Simulation summary

* alpha-OSn in P4/nmm, +1.2% biaxial strain in the (001) plane: r2SCAN+D3(BJ) lowest ω_opt(Γ) (< 0 if imaginary) 112.7 cm⁻¹